According to r²SCAN, the (0001) surface of CaMg2Bi2 [P-3m1] (22.8 Å film) has an electron affinity of 2.6 eV.
At the PBEsol level, substitutional Bi on the Ca site (next to 2 Se and 4 Te) in ordered CaTe0.75Se0.25 [Pm-3m] (6.25% Bi) shows a lattice constant a of 6.219 Å, a mean distance from the doped site to its 6 nearest neighbours of 3.157 Å and a change in volume per atom of 0.688 %.